{"compound": "electron-impact cracking of RuF(CO)₄ gas to RuF(CO)₃⁺ + CO + 2e⁻", "method": "PBE0-D3(BJ)//ωB97X-D3(BJ)", "remark": "not checked against measurements", "thermochemical threshold Eth(0 K) [eV]": 9.16}